a cadmium cyanamide(110) slab (I-42d) (10.3 Å slab) was studied in PBEsol, where its theoretical smallest direct gap equals 2.680 eV.
Mg2SSe4Zn3 (R3m) was studied in HSE06, where its theoretical smallest direct gap equals 2.631 eV.
Within HSEsol, an ordered LaP0.2Sb0.8(100) slab (I4/mmm) (9.0 Å slab) is found to have a theoretical smallest direct gap of 0.636 eV.
Ti2Se3 (R-3c) was studied in HSEsol (remark: doubtful), where its theoretical smallest direct gap equals 0.587 eV.
Within HSE06, an As2BaCdSr(110) slab (Cmc21) (8.7 Å slab) is found to have a theoretical smallest direct gap of 1.245 eV.
Within HISS, tetragonal potassium borohydride is found to have a theoretical smallest direct gap of 8.063 eV.
AgC4N3 (Ima2) was studied in HSE06+D3(BJ), where its theoretical smallest direct gap equals 4.737 eV and its hole mass (harmonic mean over directions) equals 2.079 m_e.
Within HSE06, 14H-PbI2 (P3m1) is found to have a theoretical smallest direct gap of 2.940 eV. Experiment gives PbI2 (hexagonal, P-3m1) a band gap of 2.32 eV (298 K).